First-principles data

We ran r²SCAN on LuW5B4 (Pmmm) (no spin) and found that its cell volume per atom is 12.0 Å³/atom. When FePtO4 (#11) is calculated with r²SCAN, the cell volume per atom is 10.5 Å³/atom. When elpasolite Cs2KLuF6 is calculated with HSE, the cell volume per atom is 21.2 Å³/atom. We ran r2SCAN+rVV10 on KNa2TlBr4 (Imma) and found that its cell volume per atom is 30.4 Å³/atom. We ran r²SCAN on SrYPd6 (#225) and found that its cell volume per atom is 17.8 Å³/atom. When LuIr3B (P-6m2) is calculated with r²SCAN, the cell volume per atom is 14.6 Å³/atom. We ran r²SCAN on BaCu4Ge4 (I4/m) (no spin) and found that its cell volume per atom is 18.1 Å³/atom. We ran r²SCAN on BiGaO3 (#99) (no spin) and found that its cell volume per atom is 12.8 Å³/atom.